Simulation summary

We ran DFT (r2SCAN) on CaMg2F6 [P-31m] and found that its bulk modulus is 82 GPa.

We ran DFT-PBEsol on MnP-type PdSi [Pnma] and found that its bulk modulus is 171 GPa.